formula, symmetry, system, method, remark, result
Al6P5Sb, "C2, No. 5", "neutral P antisite on the Al site (PAl) (site 2 of 3), 36-atom supercell, elemental reference states", LDA, doubtful: it includes the strain energy of another functional's geometry, formation energy 2.56 eV
CuYSi(11-20) surface, "P6_3/mmc, No. 194", film thickness 4.1 Å, r²SCAN, -, computed minimum direct band gap 0.522 eV
Pd2HfP2(11-20) surface, "P-3m1, No. 164", film thickness 3.9 Å, GGA-PBEsol, -, density of states within about 0.2 eV of the Fermi energy 0.564 states/eV per atom
SrCrF4, I4/mcm, "neutral F vacancy, 24-atom cell", HSE, -, computed widest band gap in the vicinity of the Fermi level 1.790 eV; computed energy gap between occupied and unoccupied states 1.790 eV; net spin magnetization integrated over the cell 17 μ_B; maximum spin magnetic moment on a single atom 3.522 μ_B